DFT results

rock-salt NaBr (space group Fm-3m), -2% uniaxial strain along [110] by LDA -> computed direct gap E$_g$,dir 4.015 eV; vs expt.: unstrained NaBr (NaCl structure, Fm-3m): band gap 7.5 eV
ScAuS2 (space group P3m1) by WC -> computed band gap E$_g$ 1.1 eV
Ag$_3$Rb$_2$FrP$_2$ (space group R$\bar{3}$m) by HSE -> computed direct gap E$_g$,dir 2.010 eV
Li3ScAs2 (space group P-3m1) by GGA-PBEsol -> frequency of the lowest Γ-point optical mode (negative values denote imaginary frequencies) 133.0 1/cm